First-principles data

[DFT-LDA] SnSi2CGe2(1 0 0) surface (Imm2, no. 44), thickness t = 7.5 Å: surface energy = 1.31 J/m²
[DFT (PBEsol)] Ta2AsP(1 0 0) surface (Imm2, no. 44), thickness t = 6.7 Å: density of states within about 0.2 eV of the Fermi level = 0.466 states/eV per atom
[MACE-MPA-0 (machine-learned potential)] Al3Si (P63/mmc): highest zone-centre vibration of the computed cell = 257.6 cm⁻¹
[DFT (PBEsol)] InGaPAs (Pm, no. 6): theoretical band gap = 0.34 eV